Calculated properties

Crystal, Space group, Theory, Remark, Maximum zone-center phonon frequency (no LO-TO splitting) [cm-1]
NbRhSn, F-43m, HSE06, without LO-TO splitting, 227